Simulation summary

Ru2NiAl3 (Cmmm) by DFT (PBEsol) (remark: doubtful) -> N(E) within ~0.2 eV of EF 0.256 states/eV per atom
TaRe (Cmmm) by r2SCAN+SOC -> N(E) within ~0.2 eV of EF 0.430 states/eV per atom, mean Fermi speed 7.053 10⁵ m/s
Pt2GeSi (Pmn2_1), (100) face, 5.4 Å film by WC -> N(E) within ~0.2 eV of EF 0.423 states/eV per atom
C54 titanium disilicide, (001) face, 6.4 Å film by DFT (PBE) -> N(E) within ~0.2 eV of EF 0.878 states/eV per atom
MnP-type nickel monosilicide (Pnma) by optB88-vdW -> N(E) within ~0.2 eV of EF 0.255 states/eV per atom
NbGeCSi (P3m1), (11-20) face, 5.5 Å film by DFT (PBEsol) (remark: doubtful) -> N(E) within ~0.2 eV of EF 0.335 states/eV per atom
HfWN2 (P-6m2), (11-20) surface, 8.8 Å film by r2SCAN meta-GGA -> N(E) within ~0.2 eV of EF 0.465 states/eV per atom
SrLa, (11-20) thin film, about 8 Å thick, with Ca for the outermost Sr by DFT (PBEsol) -> N(E) within ~0.2 eV of EF 1.875 states/eV per atom
CoNiSi2 (P4/mmm), (110) face, 7.8 Å film by DFT (PBE) -> N(E) within ~0.2 eV of EF 0.587 states/eV per atom
Ta2BP (R-3m), (11-20) face, 6.7 Å film by r2SCAN meta-GGA -> N(E) within ~0.2 eV of EF 0.469 states/eV per atom
TaNb (Cmmm), (010) face, 13.9 Å film by optB88-vdW -> N(E) within ~0.2 eV of EF 1.351 states/eV per atom
TiMoN2 (P-6m2), (11-20) face, 8.5 Å film by DFT (PBE) -> N(E) within ~0.2 eV of EF 0.511 states/eV per atom
WMo2 (Fmmm), (010) surface, 6.7 Å film by DFT (PBE) -> N(E) within ~0.2 eV of EF 0.893 states/eV per atom
TiTaCo2Si2 (Pmn2_1), (100) face, 3.6 Å film by DFT (PBEsol) -> N(E) within ~0.2 eV of EF 0.945 states/eV per atom
TiMo3Te8 (Pm), atomically thin sheet, 1 layer by r2SCAN+rVV10 -> N(E) within ~0.2 eV of EF 0.397 states/eV per atom
CoNiSi4 (I41/amd), (110) surface, 7.6 Å film by DFT (PBEsol) -> N(E) within ~0.2 eV of EF 0.380 states/eV per atom
dhcp palladium (P6_3/mmc), (10-10) face, 9.5 Å film by DFT (PBE) (remark: doubtful) -> N(E) within ~0.2 eV of EF 2.109 states/eV per atom
TiSe (Pnma), (100) surface, 12.8 Å film by DFT-LDA -> N(E) within ~0.2 eV of EF 1.002 states/eV per atom
LiAg2 (P-3m1), (0001) face, 20.6 Å film by WC+SOC -> N(E) within ~0.2 eV of EF 0.279 states/eV per atom
AgIn (C2/m) by DFT (PBE) -> N(E) within ~0.2 eV of EF 0.327 states/eV per atom
fluorite-type PtSn2 (Fm-3m), (111) face, 7.6 Å film by DFT (PBEsol) -> N(E) within ~0.2 eV of EF 0.517 states/eV per atom
FeB-type titanium monosilicide (Pnma), (001) face, 9.9 Å film by DFT-LDA -> N(E) within ~0.2 eV of EF 0.833 states/eV per atom
TiMoGe2Si2 (F222), (110) face, 4.2 Å film by r2SCAN meta-GGA -> N(E) within ~0.2 eV of EF 0.498 states/eV per atom
CaNiPI (R3m), sheet, 2 layers by PBE+D3(BJ) -> N(E) within ~0.2 eV of EF 0.800 states/eV per atom, spin polarization around the Fermi energy 10.34 %, largest atomic spin magnetic moment 0.284 μ_B
TaSiC2 (R3m) by DFT (PBE) -> N(E) within ~0.2 eV of EF 0.390 states/eV per atom, mean Fermi speed 3.632 10⁵ m/s
FeSb2 (Pnnm), (010) surface, 6.4 Å film by r2SCAN meta-GGA (remark: doubtful) -> N(E) within ~0.2 eV of EF 0.283 states/eV per atom
C54 titanium digermanide, (001) face, 10.9 Å film by optB88-vdW -> N(E) within ~0.2 eV of EF 0.764 states/eV per atom
body-centered cubic columbium, (111) face, 7.5 Å film by DFT (PBE) -> N(E) within ~0.2 eV of EF 1.060 states/eV per atom
PtNiSi (I-4m2), (100) surface, 5.8 Å film by r2SCAN meta-GGA -> N(E) within ~0.2 eV of EF 0.275 states/eV per atom
orthorhombic PtSi (Pnma), (100) surface, 11.2 Å film by DFT (PBE) -> N(E) within ~0.2 eV of EF 0.284 states/eV per atom
molybdenum(IV) telluride (Pa-3), (001) face, 6.8 Å film by DFT (PBE) (remark: doubtful: the cells may differ in a second way, such as a distortion that only some of them made, so their differences needn't come from the stated change) -> N(E) within ~0.2 eV of EF 0.240 states/eV per atom
bcc indium metal, (110) face, 10.8 Å film by DFT (PBEsol) -> N(E) within ~0.2 eV of EF 0.529 states/eV per atom